Calculated properties

r2SCAN+rVV10 run on bare Ge(100), with buckled dimers (p(2×2)), Al atom (in AlCl2; bonded to 2 Cl, and to 2 Ge of the surface) of the adsorbed product of the step AlCl3 → AlCl2* + Cl*, coverage 0.78 per nm² (remark: the product may have lower forms) finished: minimum bond distance r_min(Al–Cl) = 2.10 angstrom, length of the longest aluminum–chlorine bond = 2.14 angstrom, minimum adsorbate–substrate bond length d(Al–Ge) = 2.57 angstrom, longest Al–Ge(surf) bond length = 2.61 angstrom, z coordinate relative to the highest non-hydrogen atom of the slab without adsorbate = 1.4 angstrom